We ran DFT (PBEsol) on Ta2NbGe6 in C222, No. 21 and found that its formation energy is -0.36 eV per atom.